Simulation summary

HSE predicts that SrLiCuO2 (space group Imma, orthorhombic) (1:1 superlattice) has an enthalpy of formation of -1.79 eV per atom. vdW-DF-C09 gives PbZnSbF (space group P4/nmm, tetragonal) a DOS near EF (about ±0.4 eV) of 0.162 states/eV per atom. MACE-MPA-0 (machine-learned potential) predicts that Ti6MoFe (space group Pm-3, cubic) has a C11 of 169.0 GPa, a C12 of 131.3 GPa, a C44 of -0.19 GPa and a highest Γ-point phonon frequency of the simulation cell of 300.8 1/cm. HSE predicts that NbW5 (space group C2/m) has an enthalpy of formation of -0.05 eV per atom.